Ba2GeTe2F2 (P-4m2) | PBEsol+SOC | ΔEf: -2.14 eV per atom
SrCuGa2Sn (Imm2) | SevenNet-l3i5 (machine-learned potential) | V/N: 22.1 Å3/atom
TaNO (C2/m), ε_biax = +2.4% in the (100) plane, all other strains zero | PET-OMAD-S (machine-learned potential) | E_strain: 24.55 meV/atom | avg. in-plane stress (+ = tension): 11.59 GPa
YCuOSe (P4/nmm) | DFT-PBEsol | θD^el: 332.9 K